DFT results

We ran rev-vdW-DF2 on anti-CdI2-type ditantalum carbide and found that its density is 15.01 g/cm³, its energy above competing phases is -85 meV/atom and its states at Fermi level is 0.22 per eV per atom. As measured, Ta2C (P-3m1) has a density of 15.1 g/cm³ (298 K). We ran DFT (r2SCAN) on La2OSe2 (P21/c) and found that its density is 6.05 g/cm³, its energy above competing phases is -4 meV/atom and its cohesive energy is 6.03 eV/atom.